[r2SCAN meta-GGA] Sc4Ir2PtZn [R-3m, #166]: resistivity times mean free path along worst axis = 17.2 ×10⁻¹⁶ Ω m²
[r2SCAN meta-GGA] Ir3In2S2 [R-3m, #166]: mean interband ε2 from 800 to 2500 nm = 10
[r2SCAN+U] SrHo2CuO5 [Pnma, #62] (remark: 4f levels left out): calculated least direct gap = 2.24 eV
[HSE06 hybrid DFT] CoFeAlSe4 [P4_122, #91]: calculated least direct gap = 1.83 eV
[r2SCAN shifted to the HSE06 gap] MgPaUO6 [P-31c]: onset of direct absorption at 1 per μm = 3.79 eV, calculated onset above band gap = 0.06 eV, onset of direct absorption at 10 per μm = 5.91 eV, direct absorption at 589 nm = 0.00 per μm, efficiency of an ideal solar cell 0.5 μm thick by direct absorption = 0.3 %
[r2SCAN meta-GGA] Ca2Pt4Zn5 [Fmmm]: formation energy = -0.69 eV/atom
[r2SCAN shifted to the HSE06 gap] Sr3MoO6 [R-3, #148]: onset of direct absorption at 1 per μm = 4.09 eV, calculated onset above band gap = 0.17 eV, onset of direct absorption at 10 per μm = 4.42 eV, direct absorption at 589 nm = 0.00 per μm, efficiency of an ideal solar cell 0.5 μm thick by direct absorption = 0.0 %
[r2SCAN meta-GGA] Ca2NiGa3 [P63/mmc]: states at the Fermi level per eV per atom of its element (Ca 3d) = 0.26, states at the Fermi level per eV per atom of its element (Ni 3d) = 0.46, states at the Fermi level per eV per atom of its element (Ga 4s) = 0.050, states at the Fermi level per eV per atom of its element (Ga 4p) = 0.30
[r2SCAN meta-GGA] TmCo2B2C [I4/mmm, #139]: volume = 10.5 Å³/atom
[r2SCAN meta-GGA] K2BiPaO6 [Fm-3m, #225]: volume = 15.5 Å³/atom
[r2SCAN shifted to the HSE06 gap] Rb5TcO4F2 [Amm2, #38]: refractive index at 589 nm (along a) = 1.67, refractive index at 589 nm (along b) = 1.66, refractive index at 589 nm (along c) = 1.70
[r2SCAN meta-GGA] GeS2 [I-42d]: field gradient Vzz (Ge) = 1.79 ×10²¹ V/m², field gradient's asymmetry (Ge) = 0.00, quadrupole coupling size (Ge) = 8.49 MHz, highest NQR line (Ge) = 1.41 MHz, field gradient Vzz (S) = -18.1 ×10²¹ V/m², field gradient's asymmetry (S) = 0.65
[r2SCAN meta-GGA] CaSnRuO6 [P-31c, #163]: net magnetic moment = 0.22 μB/atom
[r2SCAN meta-GGA] Ba2Au15In2 [R-3m]: interband ε2 (0.5 eV) = 105, interband ε2 (0.75 eV) = 58, interband ε2 (1 eV) = 38, interband ε2 (1.25 eV) = 24, interband ε2 (1.5 eV) = 18, interband ε2 (2 eV) = 11
[r2SCAN meta-GGA] TiTaNb4 [C2/m, #12]: field gradient Vzz (Ti) = -0.61 ×10²¹ V/m², field gradient's asymmetry (Ti) = 0.39, quadrupole coupling size (Ti) = 3.67 MHz, highest NQR line (Ti) = 0.774 MHz, field gradient Vzz (Ta) = 3.81 ×10²¹ V/m², field gradient's asymmetry (Ta) = 0.25
[r2SCAN+rVV10] Cu2Ga2Te3S [C2, #5]: bulk modulus = 64 GPa